HSE12 predicts that SrPSe3 (100) (No. 14) (11.5 Å slab) has an electron affinity of 2.8 eV.
DFT-HSE06 gives the (110) surface of LaPtAs (I41md) (7.4 Å film) an electron affinity of 3.4 eV.
rVV10 predicts that a two-dimensional structure of HfSSe (No. 12) (3 monolayers) has an electron affinity of 5.3 eV.
AM05 gives the (11-20) face of MgHg2Zn2Te5 (magnesium mercury zinc telluride) (No. 160) (6.7 Å slab) an electron affinity of 3.5 eV.